Computed values

Task: estimate the HSE06 result for Na_Sr in Sr2Zn4AlSn3 (space group P-4m2) (1 in 8).
Answer: DOS near EF (about ±0.4 eV) 0.199 states/eV per atom

Task: estimate the HSE06 result for In5AlAs3Sb3 (space group Amm2).
Answer: DOS near EF (about ±0.4 eV) 0.296 states/eV per atom

Q: What does HSE06 give for Cu2ZnAsS4 (space group I-42m)?
A: The DOS near EF (about ±0.4 eV) is 0.253 states/eV per atom.

Q: What does TPSS give for Nb3Si2 (space group P4/mbm)?
A: The DOS near EF (about ±0.4 eV) is 0.590 states/eV per atom.

Q: What does PBEsol give for Li_Ga in MnRh2Ga (space group P4/mmm) (1 in 8)?
A: The DOS near EF (about ±0.4 eV) is 0.531 states/eV per atom, the spin polarization P close to the Fermi level is 55.91 %, the total spin magnetic moment of the cell is 30.83 μB and the highest spin magnetic moment among all atomic sites is 3.383 μB.

Q: What does TM give for Ir_Rh (next to 1 Au and 6 La) in La6Rh2CoAu (space group R3) (1 in 8)?
A: The DOS near EF (about ±0.4 eV) is 0.876 states/eV per atom.

Task: estimate the HSE12s result for a neutral In vacancy in Sc2InS4 (space group I41/amd) (28-atom cell).
Answer: DOS near EF (about ±0.4 eV) 0.131 states/eV per atom

Q: What does r²SCAN+SOC give for Hf_Bi in anti-ThCr2Si2-type La2BiO2 (11.1% Hf)?
A: The DOS near EF (about ±0.4 eV) is 0.246 states/eV per atom.